First-principles data

- MgZnO2 [Pmc21], interstitial Mo, an ordered alloy: DFT-HSE06 (remark: the guest may have taken a host atom's site; this charge state isn't settled) nearest-neighbor Mo-O distance (charge state +4) 1.80 angstrom